[rev-vdW-DF2] Si2AsN3 (P21) (remark: doubtful: it includes the strain energy of another functional's geometry): energy of mixing from SiN2 and SiAs2 in the Pa-3 structure = 344.8 meV/atom